Calculated properties

ordered InP0.8Sb0.2 [I-4m2] (uniaxial strain ε = -0.75% along [001]) was studied in PBE0, where its theoretical band-gap energy equals 1.34 eV. V2Sn3S6Se4 [P3m1] (uniaxial strain ε = +3% along [11-20]) was studied in DFT (LDA), where its theoretical band-gap energy equals 0.00 eV.